Simulation summary

formula	case	method	remark	result
breaking of the Si-N bond in a cluster model of SiCN, Si(CH3)(NH2)2-NHSiH3, on reaction with HF2⁻ in the aqueous phase	3 additional explicit water molecules, 1 M etchant, associative mechanism	ωB97M-V/SMD//B3LYP-D4	this method missed its lab check	relative electronic energy of the pre-reactive complex (separated reactants set to zero) -54.1 kJ mol⁻¹; electronic energy of the first saddle point (Si–F bond formation) measured from the separated reactants -48.7 kJ mol⁻¹; electronic energy change from the separated reactants to the first intermediate (adduct) -103.7 kJ mol⁻¹; relative electronic energy of TS2 (2 H transfers, separated reactants as zero) -20.3 kJ mol⁻¹; electronic energy change on forming the second intermediate (an adduct) from the isolated reactants -25.3 kJ mol⁻¹; electronic energy change from the separated reactants to transition state 3 (hydrogen transfer) -21.0 kJ mol⁻¹
BF3/(2×2)-O/Ir(111) with a quarter monolayer of fcc-site O	adsorbed without dissociation, 0.98/nm²	r2SCAN+rVV10	a bond of the surface opens	substrate deformation energy E_def,sub 0.86 eV; E(adsorbate in adsorbed geometry) − E(relaxed free adsorbate) 2.04 eV; interaction term of the adsorption energy, with adsorbate and surface in their deformed geometries -3.41 eV; adsorption energy contribution from nonlocal vdW correlation -0.27 eV; ΔZPE_ads 0.02 eV; largest harmonic wavenumber of the adsorbed species 1289 cm-1
reaction Ru(cymene)(chd)* → Ru(cyclo[CH2CHCHCHCHCH])(cymene)* + H* on Ru(0001) precovered with 3.8 NH per nm²	1.59 nm² cell, chd: 1,3-cyclohexadiene, cymene: p-cymene	rev-vdW-DF2	-	transition-state C–H bond length for the bond being broken 1.53 angstrom; imaginary frequency of the transition state (magnitude, rigid slab) 832 cm-1; net charge on the adsorbate at the saddle point (Bader partitioning) -0.15 e; ZPE difference between transition state and initial state -0.25 eV
Ga2O3 with an amorphous structure	O atom (bonded to 3 Ga; 3.01 Å from the defect) at interstitial H (charge -1; as a hydroxyl; nearest metals Ga at 2.6 Å, Ga at 2.6 Å, Ga at 2.8 Å, Ga at 2.8 Å and Ga at 2.9 Å)	r2SCAN	not checked against measurements; a learned potential made the glass; metals trap two of the electrons, and in HSE06 such forms are almost never as stable as charge +1; without the cell's charged background, about 0.2 eV higher per unit of positive charge; with the core hole its sign may differ	O 1s binding energy shift in the initial-state approximation, relative to the O mean in the pristine film 0.69 eV; O 1s binding energy shift without final-state effects, relative to the same atom in the absence of the defect -0.03 eV